Within DFT (PBE), CdZnTe2 (R3m) is found to have a lowest optical phonon at the zone centre (negative if imaginary) of 32.97 cm⁻¹.